Ca$_2$PbBr$_6$ [No. 12]
functional: r2SCAN+rVV10
hole effective mass along the c axis: 0.88 m0
hole mass along the b-axis: 2.1 m0
hole effective mass along a*: 27 m0